DFT results

an isolated pair of neutral N and Ca atoms, lowest electronic state found, relative to the separate atoms | scalar-relativistic ωB97M-V (remark: not checked against measurements) | pair interaction energy at an interatomic distance of 1.5 Å 0.806 eV | pair interaction energy at an interatomic distance of 1.6 Å -0.224 eV | pair interaction energy at an interatomic distance of 1.8 Å -1.063 eV
isolated system of one neutral titanium atom and one neutral thallium atom, lowest state found, referenced to the free atoms | scalar-relativistic MP2 (remark: not checked against measurements; lacks spin-orbit coupling, which matters here) | pair interaction energy at an interatomic distance of 1.1 Å 119.7 eV | pair interaction energy at an interatomic distance of 1.2 Å 80.21 eV | pair interaction energy at an interatomic distance of 1.3 Å 54.24 eV | pair interaction energy at an interatomic distance of 1.4 Å 36.95 eV | pair interaction energy at an interatomic distance of 1.5 Å 25.27 eV | pair interaction energy at an interatomic distance of 1.6 Å 17.33 eV
isolated system of one neutral strontium atom and one neutral cadmium atom, lowest state found, referenced to the free atoms | scalar-relativistic MP2 (remark: not checked against measurements) | pair interaction energy at an interatomic distance of 3 Å 0.344 eV | pair interaction energy at an interatomic distance of 3.25 Å 0.095 eV | pair interaction energy at an interatomic distance of 3.5 Å -0.020 eV
isolated system of one neutral oxygen atom and one neutral rhenium atom, lowest state found, referenced to the free atoms | scalar-relativistic MP2 (remark: not checked against measurements) | pair interaction energy at an interatomic distance of 0.2 Å 9373.1 eV | pair interaction energy at an interatomic distance of 0.3 Å 3728.1 eV | pair interaction energy at an interatomic distance of 0.35 Å 2482.0 eV | pair interaction energy at an interatomic distance of 0.4 Å 1705.9 eV | pair interaction energy at an interatomic distance of 0.45 Å 1209.7 eV | pair interaction energy at an interatomic distance of 0.5 Å 877.8 eV
isolated system of one neutral magnesium atom and one neutral krypton atom, lowest state found, referenced to the free atoms | scalar-relativistic ωB97M-V (remark: not checked against measurements) | pair interaction energy at an interatomic distance of 0.5 Å 907.9 eV | pair interaction energy at an interatomic distance of 0.6 Å 530.5 eV | pair interaction energy at an interatomic distance of 0.7 Å 313.4 eV | pair interaction energy at an interatomic distance of 0.8 Å 194.5 eV | pair interaction energy at an interatomic distance of 0.9 Å 128.0 eV | pair interaction energy at an interatomic distance of 1 Å 88.37 eV
isolated system of one neutral neon atom and one neutral ruthenium atom, lowest state found, referenced to the free atoms | scalar-relativistic r2SCAN (remark: not checked against measurements) | pair interaction energy at an interatomic distance of 3 Å 0.026 eV
an isolated pair of neutral Ag and Ba atoms, lowest electronic state found, relative to the separate atoms | scalar-relativistic CCSD(T) (remark: not checked against measurements) | pair interaction energy at an interatomic distance of 1 Å 287.3 eV | pair interaction energy at an interatomic distance of 1.1 Å 181.3 eV | pair interaction energy at an interatomic distance of 1.2 Å 116.1 eV | pair interaction energy at an interatomic distance of 1.3 Å 75.59 eV | pair interaction energy at an interatomic distance of 1.4 Å 49.84 eV | pair interaction energy at an interatomic distance of 1.5 Å 33.14 eV
an isolated pair of neutral K and Sc atoms, lowest electronic state found, relative to the separate atoms | scalar-relativistic CCSD(T) (remark: not checked against measurements; less sure, as one determinant describes the pair poorly) | pair interaction energy at an interatomic distance of 0.6 Å 532.5 eV